First-principles data

| compound | space group | case | theory | remark | result |
|---|---|---|---|---|---|
| antiperovskite Mg3AsN | Pm-3m | electrons | r2SCAN+SOC | - | (PF/τ)_max (300 K) 14 ×10¹⁰ W/(m K² s); (PF/τ)_max (600 K) 42 ×10¹⁰ W/(m K² s); (PF/τ)_max (900 K) 79 ×10¹⁰ W/(m K² s) |
| TaFeP | Pnma, no. 62 | n-type carriers | r2SCAN+SOC | The undoped crystal's own electrons and holes change the coefficient by 10 μV/K or more up to 10²¹ per cm³ at 300 K, up to 10²¹ at 600 K and up to 10²¹ at 900 K, and the second set's often at heavier doping and lower temperature too. Those values hang on the overlap, and on giving electrons and holes the same relaxation time. r2SCAN can close a real gap. HSE06 gives these bands no gap | thermoelectric power at 600 K and a carrier density of 1e+18 cm⁻³ -6 uV/K; thermoelectric power at 600 K and a carrier density of 1e+19 cm⁻³ -6 uV/K; thermoelectric power at 600 K and a carrier density of 1e+20 cm⁻³ -6 uV/K; thermoelectric power at 600 K and a carrier density of 1e+21 cm⁻³ -6 uV/K |
| AsOF | P21 | - | r2SCAN+rVV10 and r2SCAN | signs depend on the cell's orientation | piezoelectric tensor component e$_{14}$ 0.13 C/m2; piezoelectric tensor component e$_{16}$ -0.05 C/m2; piezoelectric tensor component e$_{21}$ -0.19 C/m2; piezoelectric tensor component e$_{22}$ -0.47 C/m2; piezoelectric tensor component e$_{23}$ -0.19 C/m2; piezoelectric tensor component e$_{25}$ 0.09 C/m2 |
| AuInS | P2$_1$/c, no. 14 | at 300 K | r2SCAN meta-GGA | - | lattice thermal conductivity along the a axis within a single 100 nm grain 5.1 W/(m K); intragrain lattice thermal conductivity along b for a grain size of 100 nm 4.8 W/(m K); lattice thermal conductivity along the c axis within a single 100 nm grain 2.1 W/(m K) |
| ZnCr5S8 | I-4m2 | at 600 K | r2SCAN meta-GGA | - | phonon frequency below which 50% of the heat is carried for a grain size of 100 nm 72 1/cm; phonon frequency below which 90% of the heat is carried for a grain size of 100 nm 184 1/cm |
| Ca2V3O8 | C2/m | at 300 K | r2SCAN+U | - | median mean free path Λ of thermal energy carriers 32 nm; median v$_g$ of heat-carrying phonons 3.8 km/s; median heat-carrier lifetime 6.8 ps |
| Ca$_5$As$_4$P$_4$ | C2/m, no. 12 | at 600 K | r2SCAN meta-GGA | - | phonon frequency below which 50% of the heat is carried for a grain size of 100 nm 87 1/cm; phonon frequency below which 90% of the heat is carried for a grain size of 100 nm 159 1/cm |
| ZnSbF$_7$ | Imma, no. 74 | - | r2SCAN meta-GGA | - | clamped-ion dielectric permittivity ε(∞) 1.98; ionic permittivity 3.20; refractive index n 1.41; birefringence Δn 0.028; sub-bandgap reflectance 0.029; electronic polarizability 8.34 Å³ per formula unit |
| SrSbAsO$_6$ | P312, no. 149 | - | r2SCAN meta-GGA | - | ε(0) 9.3 |
| SrFe$_2$O$_4$ | P2$_1$/m, no. 11 | at 600 K | r2SCAN+U | - | percentage ratio of third-order to harmonic forces under classical thermal sampling 21; percentage contribution of four-phonon processes to the scattering of heat-carrying phonons 9; percentage of lattice thermal conductivity from wave-like tunnelling 16 |
| MgBeSe$_2$ | Cm, no. 8 | at 600 K | r2SCAN meta-GGA | - | phonon frequency below which 50% of the heat is carried for a grain size of 100 nm 75 1/cm; phonon frequency below which 90% of the heat is carried for a grain size of 100 nm 148 1/cm |
| Li$_3$UO$_4$ | I4/mmm, no. 139 | - | r2SCAN+U | - | formation energy per atom -2.82 eV atom⁻¹ |
| BiAlRuO6 | P42nm | - | r2SCAN meta-GGA | - | root-mean-square displacement of oxygen along the c axis at 298 K 0.064 angstrom; root-mean-square displacement of oxygen perpendicular to the c axis at 298 K 0.077 angstrom |
| CaO | P6$_3$/mmc, no. 194 | - | r2SCAN meta-GGA | - | centroid of the Ca-projected phonon DOS 241 1/cm; centroid of the O-projected phonon DOS 348 1/cm |
| full-Heusler Co$_2$MnSi | - | - | r2SCAN meta-GGA | - | mean linear expansion coefficient α at 100 K 3.4 ppm/°C; mean linear expansion coefficient α at 200 K 7.0 ppm/°C; mean linear expansion coefficient α at 300 K 8.2 ppm/°C; mean linear expansion coefficient α at 400 K 8.8 ppm/°C; mean linear expansion coefficient α at 500 K 9.0 ppm/°C; mean linear expansion coefficient α at 700 K 9.3 ppm/°C |
| AgAsO$_2$ | C2, no. 5 | - | r2SCAN meta-GGA | - | highest phonon frequency ω$_{max}$ 814 1/cm; maximum longitudinal phonon frequency at the Gamma point 810 1/cm; mean phonon frequency 292 1/cm; Debye temperature θ$_D$ from the average phonon frequency 561 K; max. phononic bandgap width 44 1/cm; zero-point energy correction 54.4 meV per atom |